Crystal, Symmetry, Theory, "ε″ (interband, 0.5 eV)", "ε″ (interband, 0.75 eV)", "ε″ (interband, 1 eV)", "ε″ (interband, 1.25 eV)", "ε″ (interband, 1.5 eV)", "ε″ (interband, 2 eV)"
Dy2CuGe6, Amm2, DFT (r2SCAN), 77, 73, 52, 35, 30, 23